Simulation summary

compound & symmetry & method & remark & ΔH$_{mix}$ relative to Ba$_3$GeO$_5$ (P-43m) and Ba$_3$GeS$_5$ (P-43m) [meV/atom] \\
\hline
Ba$_3$GeO$_2$S$_3$ & Cmm2, no. 35 & HSE06 & doubtful: it includes the strain energy of another functional's geometry & 10.22 \\